First-principles data

DFT-r2SCAN predicts that the 119Sn Mössbauer spectrum of YMgSn (P-62m) has a mean isomer shift against CaSnO3 or SnO2 of 1.77 mm/s.
DFT-r2SCAN gives 119Sn Mössbauer spectroscopy of CuLaSn2 (#63) a mean isomer shift against CaSnO3 or SnO2 of 1.89 mm/s.